crystal, symmetry, case, theory, remark, result, expt.
PbSTe, "P63mc, no. 186", on the lattice of SnSTe, r²SCAN+rVV10, without LO-TO splitting, highest phonon wavenumber at q = 0 (without LO–TO splitting) 201 1/cm, -
Ga2AgTi, "P4/mmm, no. 123", on the lattice of ZrAgGa2, HSE06, without LO-TO splitting, highest phonon wavenumber at q = 0 (without LO–TO splitting) 204 1/cm, -
LaSi2, I41/amd, on the lattice of YSi2, r2SCAN, -, lowest zone-centre optic mode frequency (negative when imaginary) 127.9 1/cm, -
Mg2NbPd3, P4/mmm, -, N12, -, atomic volume 16 Å³ per atom, -
MnP-type PdSi, "Pnma, no. 62", "-3% biaxial strain in the (001) plane, other dimensions held", r2SCAN, -, mean NN distance 2.403 Å; shortest Si–neighbor distance in the first coordination shell 2.403 Å; longest Si bond length in the first coordination shell 2.641 Å, -
Rb5CsCl2Br4, "C2/m, no. 12", -, PBEsol, -, polycrystalline longitudinal sound velocity 2.660 km s⁻¹; polycrystalline transverse sound velocity 1.454 km s⁻¹; θD from the mean sound velocity 141.9 K, -
ordered Ga0.5Al0.5N, "R3m, no. 160", -, PBEsol, -, atomic volume 11 Å³ per atom, -
AlAsO4, "P3121, no. 152", -0.75% biaxial strain in the (0001) plane, HSE06+BSE, -, binding energy of the first direct exciton 1.490 eV; E_opt (first bright exciton) 5.358 eV; refractive index at 589 nm including excitonic effects 1.665, "unstrained AlAsO4 (trigonal, P3121): refractive index 1.596 (at 589.6 nm)"
AlNaH4, "Cmcm, no. 63", -, optB88-vdW, -, ΔHf -0.2 eV/atom, AlNaH4 (I41/a): formation enthalpy -27 kcal/mol (298 K)
BiLi6Sb, "P4/mmm, no. 123", 1 + 1 superlattice, PET-MAD-S 1.6 (machine-learned potential), -, ΔHf -0.7 eV/atom, -
TaWTiC3, "Imm2, no. 44", -, mBEEF, doubtful: it includes the strain energy of another functional's geometry, ΔHf -0.5 eV/atom, -
WMoSi4, P4/nmm, -, HSE03, -, atomic volume 13 Å³ per atom, -
SrMg4, Fmmm, -, r²SCAN+D3(BJ), -, mean density of states in a window of roughly ±0.4 eV centred on EF 0.600 states/eV per atom, -
ordered GaP0.4As0.6, "I-4m2, no. 119", -, PBEsol, -, lowest zone-centre optic mode frequency (negative when imaginary) 62.12 1/cm; directionally averaged lattice thermal conductivity κL at 300 K 27.18 W/(m K); lattice thermal conductivity perpendicular to the c axis at 300 K 31.14 W/(m K); lattice thermal conductivity (κxx + κyy + κzz)/3 at 300 K with one isotope per element 27.74 W/(m K), -
Sn2PbMgTe4, "P2/m, no. 10", -, r2SCAN, -, lowest zone-centre optic mode frequency (negative when imaginary) 14.32 1/cm, -
ordered Si0.5Ge0.5O2, "P1, no. 1", at 4 GPa, r2SCAN, -, lowest zone-centre optic mode frequency (negative when imaginary) 80.26 1/cm, -
LaBi2O4Br, P4/mmm, -, r2SCAN, -, lattice parameter a 3.974 Å; unit-cell edge length c 9.404 Å; ρ 7.835 g/cm^3; mean NN distance 2.442 Å; shortest Bi–neighbor distance in the first coordination shell 2.252 Å; longest Bi bond length in the first coordination shell 2.252 Å, -
ordered ZnS0.75Te0.25, "Amm2, no. 38", -, Stillinger-Weber (force field), -, lowest zone-centre optic mode frequency (negative when imaginary) 82.36 1/cm, -
CdZn4Te5, P3m1, -1% biaxial strain in the (0001) plane, PBEsol, -, theoretical bandgap energy 0.9 eV, -
ordered SrSe0.6S0.2Te0.2, "Cm, no. 8", -, PBEsol, -, static k value 12, -
SnHgAg2S3Se, "Cm, no. 8", -1% uniaxial strain along [010], r2SCAN, -, lowest zone-centre optic mode frequency (negative when imaginary) 20.32 1/cm, -
Zn3Ru2La, "P6/mmm, no. 191", -, r2SCAN, -, ΔHf -0.2 eV/atom, -
ZnPtSr2, "Amm2, no. 38", -, PET-OMAD-S (machine-learned potential), -, atomic volume 27 Å³ per atom, -
VCrRu2, P4/mmm, -, LDA, -, mean density of states in a window of roughly ±0.4 eV centred on EF 1.257 states/eV per atom; spin polarization around the Fermi energy 38.88 %; maximum local spin moment 1.971 μB, -
Ga4GeSb2Se, "I-42m, no. 121", -, r²SCAN+rVV10+SOC, -, ΔHf -0.2 eV/atom, -
BiCaPb2Br2Cl, "P4/mmm, no. 123", -, HSE06, -, bulk modulus B 31 GPa, -
PdRh2Zn, I-4m2, -, PBEsol, -, "elastic stiffness c13 178.6 GPa; elastic stiffness c33 315.8 GPa; elastic stiffness c44 116.9 GPa; ωp ∥ c 2.464 eV; bulk resistivity × MFP, directional mean 12.21 10⁻¹⁶ Ω m²; basal-plane ρλ 9.954 10⁻¹⁶ Ω m²", -
B2PAs, Pmc21, -, r2SCAN, -, lowest zone-centre optic mode frequency (negative when imaginary) 146.2 1/cm, -
Al7MgBa2, "P-4m2, no. 115", on the lattice of Ba2ZnAl7, HSE06, -, theoretical bandgap energy 0.0 eV, -
SnMgO3, "Cmcm, no. 63", -, HSE06+BSE, -, refractive index at 589 nm including excitonic effects 1.995, -
Nb3Sn2S5Se5, P3m1, -, rVV10, -, atomic volume 23 Å³ per atom, -
HgGa2Se2, R-3m, -, LDA, doubtful: it relaxed to a cell whose proportions differ from the given one's by over 8%, conduction-band effective mass 0.09 m_e, -